At the Boltzmann equation in r2SCAN+U level, SrCo2(AsO4)2 (P-1, no. 2) shows a κC/(κP + κC) at T = 300 K (r2SCAN+U phonon BTE) of 33.11 % and a mean relative phonon linewidth at 300 K (BTE, r2SCAN+U) of 4.72 %. At the Boltzmann equation in r2SCAN+U level, Ca2Mn3O8 (C2/m, no. 12) shows a κC/(κP + κC) at T = 300 K (r2SCAN+U phonon BTE) of 1.76 % and an average frequency-normalised phonon broadening at 300 K at the r2SCAN+U level of 0.8 %.